We ran r²SCAN+rVV10 with HSE06 band edges on hexagonal Ru (10$\bar{1}$0) on skutterudite IrAs$_{3}$ (100) (remark: this method failed a lab check: a barrier's change between two metals on one substrate) and found that its Schottky barrier height for electrons is 1.03 eV and its Schottky barrier height for holes is -0.31 eV. We ran r²SCAN with HSE06 band edges on a Rh$_{2}$P/β-Ga$_{2}$O$_{3}$ (100) Schottky contact (remark: this method failed its lab check) and found that its Schottky barrier height for electrons is 0.92 eV and its Schottky barrier height for holes is 3.27 eV. When Ta2Ni on GaSb(110) is calculated with r²SCAN with HSE06 band edges (remark: this method failed its lab check), the Schottky barrier height for electrons is 0.38 eV and the Schottky barrier height for holes is 0.16 eV. We ran r²SCAN with hybrid band edges on an Al$_{0.5}$Hf$_{0.5}$O$_{1.5}$N$_{0.17}$ gate dielectric on GaN (remark: a learned potential made the glass; this method failed a lab check: barrier for electrons) and found that its conduction-band offset ΔE$_{c}$ (Al$_{0.5}$Hf$_{0.5}$O$_{1.5}$N$_{0.17}$ relative to GaN) is 2.124 eV. We ran r²SCAN+rVV10 with HSE06 band edges on Fm-3m Fe3Si(111) on P63/mmc MoSe2(0001) (remark: this method failed a lab check: a barrier's change between two metals on one substrate) and found that its Schottky barrier height for electrons is 0.40 eV and its Schottky barrier height for holes is 1.00 eV. We ran r²SCAN+rVV10 with HSE06 band edges on P6/mmm ThIr5(0001) on Pnma GeSe(100) (remark: this method failed a lab check: a barrier's change between two metals on one substrate) and found that its Schottky barrier height for electrons is 0.56 eV and its Schottky barrier height for holes is 0.77 eV. When rhombohedral Sb (0001) on rhombohedral NaScO$_{2}$ (10$\bar{1}$4) is calculated with r²SCAN+rVV10 with HSE06 band edges (remark: this method failed a lab check: a barrier's change between two metals on one substrate), the Schottky barrier height for electrons is 3.88 eV and the Schottky barrier height for holes is 1.91 eV. When monolayer ZrSe$_{3}$/VN (100) is calculated with r²SCAN+rVV10 with HSE06 band edges (remark: the sheet didn't stay whole; this method failed a lab check: a barrier's change between two contacts, against spectra), the Schottky barrier height for electrons is 0.469 eV and the Schottky barrier height for holes is 0.755 eV. We ran r²SCAN+rVV10 with HSE06 band edges on δ-NbN (100) on monoclinic As$_{2}$Te$_{3}$ (001) (remark: this method failed a lab check: a barrier's change between two metals on one substrate) and found that its Schottky barrier height for electrons is 0.24 eV and its Schottky barrier height for holes is 0.42 eV. When orthorhombic BaPd (010) on cubic InSb (110) is calculated with r²SCAN+rVV10 with HSE06 band edges (remark: this method failed a lab check: a barrier's change between two metals on one substrate), the Schottky barrier height for electrons is -0.24 eV and the Schottky barrier height for holes is 0.33 eV. When tetragonal WSi$_{2}$ (001) on cubic OsSi (100) is calculated with r²SCAN+rVV10 with HSE06 band edges (remark: this method failed a lab check: a barrier's change between two metals on one substrate), the Schottky barrier height for electrons is 0.71 eV and the Schottky barrier height for holes is 0.09 eV. We ran r²SCAN+rVV10 with HSE06 band edges on TiSi$_{2}$ (001) (Cmcm) on tetragonal CuAlSe$_{2}$ (101) (remark: this method failed a lab check: a barrier's change between two metals on one substrate) and found that its Schottky barrier height for electrons is 1.12 eV and its Schottky barrier height for holes is 1.19 eV. We ran r²SCAN+rVV10 with HSE06 band edges on HfO$_{2}$ (111) (baddeleyite type) covered by Na (110) and found that its Schottky barrier height for electrons is 0.84 eV. When ZrO$_{2}$ (101) (tetragonal zirconia type) covered by Ag (111) is calculated with r²SCAN+rVV10 with HSE06 band edges, the Schottky barrier height for electrons is 1.56 eV. We ran r²SCAN+rVV10 with HSE06 band edges on andalusite-structured Al$_{2}$SiO$_{5}$ (001) covered by In (101) and found that its Schottky barrier height for electrons is 3.10 eV. When cubic LaZn (110) on orthorhombic ScAlO$_{3}$ (001) is calculated with r²SCAN+rVV10 with HSE06 band edges (remark: this method failed a lab check: a barrier's change between two metals on one substrate), the Schottky barrier height for electrons is 2.31 eV and the Schottky barrier height for holes is 4.23 eV.